the gas-phase dissociative ionization e⁻ + Nb(NMe2) → Nb + NMe2⁺ (rearranged) + 2 e⁻; ωB97M-V//ωB97X-D3(BJ) (remark: not checked against measurements); thermodynamic energy threshold E_thr at 0 K 9.10 eV
gas-phase dissociative ionization e⁻ + Hf(allyl)(NMe2)3 → Hf(allyl)(NMe2)2⁺ + NMe2 + 2 e⁻; r2SCAN-D4//ωB97X-D3(BJ) (remark: not checked against measurements); thermodynamic energy threshold E_thr at 0 K 8.74 eV
the gas-phase dissociative electron attachment e⁻ + BH2(NiPr2) → BH2⁻ + NiPr2; r2SCAN-D4//ωB97X-D3(BJ) (remark: not checked against measurements; a ground state's spin is unsure); thermodynamic energy threshold E_thr at 0 K 4.74 eV
gas-phase dissociative ionization e⁻ + YCp2H → YCp2⁺ + H + 2 e⁻; PBE0-D3(BJ)//ωB97X-D3(BJ) (remark: not checked against measurements); thermodynamic energy threshold E_thr at 0 K 7.76 eV
gas-phase dissociative ionization e⁻ + Ge(MeCp)2 → Ge(MeCp) + MeCp⁺ + 2 e⁻; PBE0-D3(BJ)//ωB97X-D3(BJ) (remark: not checked against measurements; a ground state's spin is unsure); thermodynamic energy threshold E_thr at 0 K 10.57 eV
the gas-phase dissociative electron attachment e⁻ + ScH(NEtMe)2 → Sc(NEtMe)2⁻ + H; PBE0-D3(BJ)//ωB97X-D3(BJ) (remark: not checked against measurements); thermodynamic energy threshold E_thr at 0 K 2.55 eV
the gas-phase dissociative ionization e⁻ + Co(vtms)(CO)2(NO) → Co(vtms)(CO)2⁺ + NO + 2 e⁻, vtms: vinyltrimethylsilane; ωB97M-V//ωB97X-D3(BJ) (remark: not checked against measurements; far from the other functionals; spin-contaminated); thermodynamic energy threshold E_thr at 0 K 7.52 eV
gas-phase dissociative ionization e⁻ + LaCl2(OSiMe3) → LaCl2 + OSiMe3⁺ (rearranged) + 2 e⁻; ωB97M-V//ωB97X-D3(BJ) (remark: not checked against measurements); thermodynamic energy threshold E_thr at 0 K 11.77 eV
the gas-phase dissociative electron attachment e⁻ + 4-MeOC6H4NH2 → C7H8NO⁻ (SMILES COc1ccc([NH])cc1) + H, parent molecule: 4-methoxyaniline; CCSD(T)//ωB97X-D3(BJ) (remark: not checked against measurements); thermodynamic energy threshold E_thr at 0 K 2.32 eV
gas-phase dissociative ionization e⁻ + Hdmamp → CH3C(CH2)(CH3)OH + NMe2⁺ (rearranged) + 2 e⁻, parent molecule: 1-dimethylamino-2-methyl-2-propanol; ωB97M-V//ωB97X-D3(BJ); thermodynamic energy threshold E_thr at 0 K 9.13 eV
gas-phase dissociative ionization e⁻ + IrCp(vtms)(CO) → IrCp(vtms)⁺ + CO + 2 e⁻, vtms: vinyltrimethylsilane; ωB97M-V//ωB97X-D3(BJ) (remark: not checked against measurements); thermodynamic energy threshold E_thr at 0 K 8.34 eV
gas-phase dissociative ionization e⁻ + BMe2(OSiMe3) → BMe(OSiMe3)⁺ + CH3 + 2 e⁻; CCSD(T)//ωB97X-D3(BJ) (remark: not checked against measurements); thermodynamic energy threshold E_thr at 0 K 9.40 eV
gas-phase dissociative electron attachment e⁻ + ScCl3(NMe3) → ScCl3⁻ + NMe3; PBE0-D3(BJ)//ωB97X-D3(BJ) (remark: not checked against measurements); thermodynamic energy threshold E_thr at 0 K -0.04 eV
electron-attachment-induced cleavage of vapor-phase Nb(CF3)Cl4 into neutral Nb(CF3)Cl3 and the atomic chlorine anion; PBE0-D3(BJ)//ωB97X-D3(BJ) (remark: not checked against measurements); thermodynamic energy threshold E_thr at 0 K -0.43 eV
gas-phase dissociative electron attachment e⁻ + Mn(OH)(Me-amd) → Mn(Me-amd) + OH⁻, Me-amd: N,N'-dimethylacetamidinato; B2GP-PLYP-D3(BJ)//ωB97X-D3(BJ) (remark: not checked against measurements); thermodynamic energy threshold E_thr at 0 K 2.68 eV
electron-induced heterolytic dissociation CF3CHFCF3 → CF3CHF⁻ + CF3⁺ in the gas phase, parent molecule: 1,1,1,2,3,3,3-heptafluoropropane; CCSD(T)//ωB97X-D3(BJ) (remark: not checked against measurements); thermodynamic energy threshold E_thr at 0 K 11.57 eV